Calculated properties

We ran HSE06 with spin-orbit coupling where it matters on Sr₈Sb₄SeS (space group I4̄) (carriers: both) and found that its conduction-band effective mass is 0.36 m₀. We ran r²SCAN, without spin-orbit coupling, over all directions on sinoite (disilicon dinitride oxide) and found that its conduction-band effective mass is 0.47 m₀.